We ran MACE-MPA-0 (machine-learned potential) on Sc3GaO6 (R3) and found that its formation enthalpy is -3.23 eV/atom.
We ran MACE-MPA-0 (machine-learned potential) on NaSr<sub>3</sub>IrO<sub>6</sub> (R-3c, no. 167) and found that its formation enthalpy is -2.23 eV/atom.
When ilmenite CdTiO3 (R-3) is calculated with r2SCAN, the formation enthalpy is -2.57 eV/atom. Experimentally, it has a formation enthalpy of -1186.6 kJ/mol (hexagonal, 298 K).
We ran PET-OMat-S+D3(BJ) (machine-learned potential) on Bi<sub>4</sub>AsTe<sub>4</sub>Br (C2/m, no. 12) and found that its formation enthalpy is -0.23 eV/atom.